Calculated properties

- orthorhombic AlZrSc$_5$Sn [#38]: MACE-MPA-0 (machine-learned potential) energy of formation -0.35 eV/atom
- orthorhombic Y$_2$ScGaN$_4$ [#25]: HSE06 hybrid DFT density 5.778 g/cm³, mean distance to the nearest neighbour 2.243 Å, lattice constant a 3.257 Å, lattice constant b 4.744 Å, lattice constant c 6.482 Å, mean distance from the Ga site to its 6 nearest neighbours 2.265 Å
- cubic MnCo$_2$ [#227], using the TiCo$_2$ cell parameters: PET-OMat-S (machine-learned potential) bulk modulus 161 GPa
- orthorhombic AuCuNiSn [#40]: r2SCAN meta-GGA density of states within about 0.2 eV of the Fermi level 0.441 states/eV per atom
- fluorite-type AuIn$_2$, +1.5% (110) biaxial strain: DFT-LDA density of states within about 0.2 eV of the Fermi level 0.341 states/eV per atom, mean Fermi velocity 11.44 10⁵ m/s, energy relative to the unstrained cell 2.546 meV/atom, mean in-plane stress, positive in tension 1.481 GPa
- trigonal CaBeAsH [#156]: r2SCAN meta-GGA bulk modulus 68 GPa
- orthorhombic ScIn$_2$S$_4$ [#74]: DFT (PBEsol) volume 22.9 Å³/atom
- tetragonal Ti$_5$WFe$_4$ [#123], pressurized to 4 GPa: DFT (PBEsol) density of states within about 0.2 eV of the Fermi level 0.463 states/eV per atom, shear modulus (Hill average) 87.08 GPa, Young's modulus (Hill average) 231.1 GPa, elastic constant C11 370.2 GPa, elastic constant C12 153.4 GPa, elastic constant C13 153.2 GPa